1. AgCu$_{2}$In [No. 216]: PW91 density of states within about 0.2 eV of the Fermi level 0.266 states/eV per atom, mean Fermi velocity 12.90 10⁵ m/s